At the r2SCAN meta-GGA level, an As dangling bond (backed by two Ga and one As) with added OH near the interface of Al2O3 on As-terminated GaAs(001) (interface 2: GaAs(001)/Al₂O₃, lower GaAs face, As termination, 1.2 Å into GaAs) (remark: one site in one model; the site was built around H, so may be tight; a lower structure may be missing; the passivant also bonds to other atoms; a nearby site is lower; a lower state of another sort isn't counted; not checked against measurements) shows a binding energy (positive if bound) relative to a free OH radical (charge -1 before and after) of 2.34 eV.